At the HISS level, C_O–H_i in bixbyite indium sesquioxide (Ia-3) (spin-polarized, total moment 0 μB at charge state +3 and 1 μB at charge state +2, not the lowest-energy structure but a metastable one at charge state +3) (remark: it has rearranged away from the named sites; one charge is never the lowest (negative U); the host also self-traps holes; such values missed their lab check) shows a vertical luminescence energy for valence-band hole capture, initial defect charge +2 of 0.45 eV and an E_opt (vertical), hole photoionization to the valence band from charge +3 of 3.26 eV.
According to HISS, a N_O center in HfZrO4 (hafnium zirconate) (Pc) (at an O site coordinated by 1 Hf and 2 Zr (mean distance 2.11 Å), magnetic moment 0 μB in charge state +3 and 1 μB in charge state +2, metastable configuration in charge state +2) (remark: it has rearranged away from the named sites; a lower electronic state was found; such values missed their lab check) has a vertical optical emission energy, conduction band to defect, charge +3 before capture of 0.41 eV.
According to HISS, a substitutional vanadium impurity at the Zr site in monoclinic zirconium oxide (P2_1/c) (spin-polarized, total moment 1 μB at charge state 0 and 2 μB at charge state -1) (remark: such values missed their lab check) has a vertical optical emission energy, conduction band to defect, charge 0 before capture of 1.90 eV and a vertical electron photoionization energy of the defect in charge state -1 of 4.73 eV.
According to r2SCAN, Vac_C–H_i in 4H-carborundum (P6_3mc) (at a cubic (k) C lattice site, total spin moment 0 μB in the +1 charge state and 1 μB in the 0 charge state) (remark: such energies were too low in their lab check) has a vertical optical emission energy, conduction band to defect, charge +1 before capture of 0.66 eV, a vertical electron photoionization energy of the defect in charge state 0 of 1.50 eV, a vertical luminescence energy for valence-band hole capture, initial defect charge 0 of 1.11 eV and an E_opt (vertical), hole photoionization to the valence band from charge +1 of 1.95 eV.
At the HSE06 level, a Li_C center in C (carbon) (Fd-3m) (spin-polarized, total moment 2 μB at charge state -1 and 1 μB at charge state -2) (remark: such energies were too low in their lab check) shows a vertical optical emission energy, conduction band to defect, charge -1 before capture of 1.81 eV, a vertical electron photoionization energy of the defect in charge state -2 of 2.16 eV, a vertical luminescence energy for valence-band hole capture, initial defect charge -2 of 3.13 eV and an E_opt (vertical), hole photoionization to the valence band from charge -1 of 3.48 eV.
According to HISS, C_O–H_i in beta-gallia (3-coordinate O site, mean O–Ga bond length 1.91 Å, spin-only moments 1 μB (charge 0) and 0 μB (charge -1)) (remark: one charge is never the lowest (negative U); such values missed their lab check) has a vertical optical emission energy, conduction band to defect, charge 0 before capture of 0.98 eV and a vertical electron photoionization energy of the defect in charge state -1 of 3.51 eV.
According to DD-r2SCAN, a Pd_Ti center in rutile titanium(IV) oxide (P4_2/mnm) (spin-polarized, total moment 1 μB at charge state -1 and 2 μB at charge state -2) (remark: depends on the cell's size; the host also self-traps holes; such values missed their lab check) has a vertical luminescence energy for valence-band hole capture, initial defect charge -2 of 0.91 eV and an E_opt (vertical), hole photoionization to the valence band from charge -1 of 3.16 eV.
According to HISS, C_O–P_Si in low quartz (silicon(IV) oxide) (spin-polarized, total moment 1 μB at charge state +2 and 2 μB at charge state +1, not the lowest-energy structure but a metastable one at charge state +1) (remark: one charge is never the lowest (negative U); it has rearranged away from the named sites; a lower electronic state was found; the pair isn't bound at some charges; such values missed their lab check) has a vertical optical emission energy, conduction band to defect, charge +2 before capture of 1.55 eV, a vertical electron photoionization energy of the defect in charge state +1 of 7.03 eV, a vertical luminescence energy for valence-band hole capture, initial defect charge +1 of 1.95 eV and an E_opt (vertical), hole photoionization to the valence band from charge +2 of 7.42 eV.
According to HSE06, Ge_Si–N_i in Si (elemental silicon) (spin-polarized, total moment 0 μB at charge state +1 and 1 μB at charge state 0) (remark: such energies were too low in their lab check) has a vertical optical emission energy, conduction band to defect, charge +1 before capture of 0.52 eV, a vertical electron photoionization energy of the defect in charge state 0 of 0.82 eV, a vertical luminescence energy for valence-band hole capture, initial defect charge 0 of 0.33 eV and an E_opt (vertical), hole photoionization to the valence band from charge +1 of 0.62 eV.
At the HISS level, Si on Al's site in α-Al2O3 (R-3c) (net spin 1 μB at charge 0 and 0 μB at charge -1, in a metastable form at charge 0) (remark: it has rearranged away from the named sites; one charge is never the lowest (negative U); such values missed their lab check) shows a vertical optical emission energy, conduction band to defect, charge 0 before capture of 0.71 eV, a vertical electron photoionization energy of the defect in charge state -1 of 5.08 eV, a vertical luminescence energy for valence-band hole capture, initial defect charge -1 of 4.37 eV and an E_opt (vertical), hole photoionization to the valence band from charge 0 of 8.73 eV.
According to HSE06, Ti_Hf–N_i in monoclinic hafnium dioxide (P2_1/c) (spin-polarized, total moment 1 μB at charge state +2 and 0 μB at charge state +1) (remark: a lower electronic state was found; such energies were too low in their lab check) has a vertical optical emission energy, conduction band to defect, charge +2 before capture of 1.52 eV and a vertical electron photoionization energy of the defect in charge state +1 of 5.61 eV.
According to r2SCAN, Hf_In–Vac_Ga in InGaZnO4 (indium gallium zinc oxide) (P2/m) (ordered-cation cell, In site, coordination number 6 (O), d_avg = 2.19 Å, M = 1 μB (q = +1), M = 2 μB (q = 0), metastable at q = +1) (remark: may be a broken-symmetry spin state; one charge is never the lowest (negative U); one charge would lose its carrier to a band; such energies were too low in their lab check) has a vertical optical emission energy, conduction band to defect, charge +1 before capture of 1.58 eV and an E_opt (vertical), hole photoionization to the valence band from charge +1 of 0.21 eV.
At the DD-r2SCAN level, a Cr_La center in hexagonal lanthanum(III) oxide (P-3m1) (spin-polarized, total moment 1 μB at charge state +4 and 0 μB at charge state +3) (remark: an unsure charge correction; such values missed their lab check) shows a vertical optical emission energy, conduction band to defect, charge +4 before capture of 4.02 eV.
At the r2SCAN level, Sn on Ga's site next to a vacancy of Ga in zinc-blende GaAs (F-43m) (net spin 2 μB at charge 0 and 1 μB at charge -1) (remark: depends on the cell's size; such energies were too low in their lab check) shows a vertical optical emission energy, conduction band to defect, charge 0 before capture of 0.67 eV, a vertical electron photoionization energy of the defect in charge state -1 of 0.84 eV, a vertical luminescence energy for valence-band hole capture, initial defect charge -1 of 0.12 eV and an E_opt (vertical), hole photoionization to the valence band from charge 0 of 0.28 eV.